First-principles data

When the (10-12) surface of Zr3C2N (P-3m1) is calculated with DFT (r2SCAN) (remark: on (10−12), O next to Zr, H to C), the energy of H2O's fragments side by side in r2SCAN is -1.41 eV. We ran DFT (r2SCAN) on the (103) surface of HfTi2N2 (Immm) (remark: on (103), next to Hf and Ti) and found that its energy of H2O's fragments side by side in r2SCAN is -2.56 eV. We ran DFT (r2SCAN) on the (112) surface of AcAu3Si (I4mm) (remark: on the Si side of (112), O next to Ac, H to Si) and found that its energy of H2O's fragments side by side in r2SCAN is -1.60 eV. When the (112) surface of BaAuSn3 (I4mm) is calculated with DFT (r2SCAN) (remark: on the Sn side of (112), O next to Ba and Sn, H to Sn), the energy of H2O's fragments side by side in r2SCAN is -0.39 eV.